crystal  space group  method  result
Ca6SiGeO2  Fm-3m  BEEF-vdW  shear modulus (Hill average) 48.89 GPa; Young's modulus (Hill average) 113.6 GPa; highest zone-centre vibration of the computed cell 374.7 cm⁻¹; Poisson's ratio (Hill average) 0.162; longitudinal speed of sound in a polycrystal 6.470 km/s; transverse speed of sound in a polycrystal 4.110 km/s
Br1 N3 Sr1  P21/m  PET-MAD-S 1.6+D3(BJ) (machine-learned potential)  shear modulus (Hill average) 24.32 GPa; Young's modulus (Hill average) 61.42 GPa; Poisson's ratio (Hill average) 0.263; longitudinal speed of sound in a polycrystal 4.407 km/s; transverse speed of sound in a polycrystal 2.500 km/s; elastic Debye temperature 316.4 K
In3Al2As4Sb  R3m  DFT-HSE06  shear modulus (Hill average) 31.70 GPa; Young's modulus (Hill average) 80.74 GPa; elastic constant C11 106.1 GPa; elastic constant C12 37.65 GPa; elastic constant C13 32.05 GPa; elastic constant C33 119.9 GPa
Ag1 Al7  P-1  EAM (force field)  shear modulus (Hill average) 26.32 GPa; Young's modulus (Hill average) 71.78 GPa; Poisson's ratio (Hill average) 0.363; longitudinal speed of sound in a polycrystal 5.760 km/s; transverse speed of sound in a polycrystal 2.668 km/s; elastic Debye temperature 350.3 K